| Compound | Space group | System | Functional | Remark | Result | measured |
|---|---|---|---|---|---|---|
| ordered Ga0.4Al0.6As0.8P0.2 | R3m | - | DFT (PBE) | - | theoretical minimum vertical band gap 0.877 eV | - |
| ScCu2InO4 | P2/m | biaxial ε∥ = +0.5%, (001) plane | mBJ | doubtful | orientationally averaged effective hole mass (harmonic average) 4.427 m_0 | - |
| ordered InAs0.5Sb0.5 | P3m1 | uniaxial [0001] strain of -1.5% | PET-OMat-S (machine-learned potential) | - | cell volume per atom 33 Å³ per atom | - |
| ordered ZnSe0.5Te0.5 | R3m | - | DFT (r2SCAN) | - | theoretical band-gap energy 1.1 eV | ZnSe0.5Te0.5 (alloy, F-43m): band gap = 2.3 eV |